[PET-OMat-S (machine-learned potential)] AuHg₂AlSe₄ [No. 121]: ΔEf = -0.34 eV per atom
[hybrid DFT (HSE06)] Mg₂V₃O₈ [No. 12], ε_biax = +3% in the (001) plane, all other strains zero: average nearest-neighbor distance ⟨dNN⟩ = 1.878 Å, distance from vanadium to the closest atom in its first coordination shell = 1.810 Å, distance from V to its farthest first-shell neighbor = 2.210 Å
[SevenNet-0 (machine-learned potential)] BaCaSbBr [No. 166]: ΔEf = -1.54 eV per atom
[HLE17] cubic perovskite SrFeO3 [Pm-3m], +2% biaxial strain in the (001) plane: density of electronic states g(E) within roughly 0.2 eV on either side of the Fermi level = 0.234 states/eV per atom, degree of spin polarisation around EF = -2.60 %, largest atomic spin magnetic moment = 3.458 μ_B; vs experiment: unstrained SrFeO3 (perovskite, Pm-3m): ordered moment 2.7 μB (for Fe, 77 K, helical spin structure)
[PBEsol+DMFT] TiCo4Ge3 [I4/mmm], -2.4% biaxial strain in the (001) plane: max. long-lived d moment (PM state) = 0.307 μ_B, max. d-shell μ_inst = 1.579 μ_B, effective mass enhancement = 1.564
[DFT (r2SCAN)] IrGa2Al6 [P-62m]: mean atomic volume = 16.4 Å³ per atom
[hybrid DFT (HSE06)] CdAl₂Te₄ [No. 111]: mean atomic volume = 32.8 Å³ per atom
[PBEsol+SOC] ScPt₅Sb [No. 123], +3.6% [100] uniaxial strain: density of electronic states g(E) within roughly 0.2 eV on either side of the Fermi level = 0.162 states/eV per atom
[r²SCAN0] BaSn₂Te₃ [No. 164], P3m1 ordering, 33% unlike pairs (remark: doubtful: it includes the strain energy of another functional's geometry): relative energy taking the P-3m1 atomic ordering with 33% unlike-species pairs as zero = -2.303 meV atom⁻¹
[hybrid DFT (HSE06)] YbSb2O4I [P4/mmm]: density of electronic states g(E) within roughly 0.2 eV on either side of the Fermi level = 0.221 states/eV per atom
[GAM] Zr₅Se₄ [No. 87], [110] axis strained by +2%, remaining dimensions unchanged: density of electronic states g(E) within roughly 0.2 eV on either side of the Fermi level = 0.656 states/eV per atom
[hybrid DFT (HSE06)] Ta₂Sn₃S₆Se₄ [No. 156] (remark: doubtful: it includes the strain energy of another functional's geometry): ΔEf = -0.59 eV per atom